| Formula | Space group | Case | Method | Result |
|---|---|---|---|---|
| ordered Sn₀.₂₅Ge₀.₂₅Si₀.₅O₂ | Pm | - | DFT-PBE | volume 9.5 A^3/atom |
| Zn₃STe₂ | P3m1 | - | DFT-PBEsol | CBM effective mass 0.11 m₀ |
| Cu₂MgSnS₄ (copper magnesium tin sulfide) | P3̄m1 | - | PBE+rVV10L | near-Fermi-level density of states (DOS, window half-width ≈ 0.2 eV) 0.645 states/eV per atom |
| Y₂CdSe₄ | P3m1 | ordered P3m1 structure with 75% unlike-atom pairs | DFT-PBEsol | formation energy -1.18 eV/atom |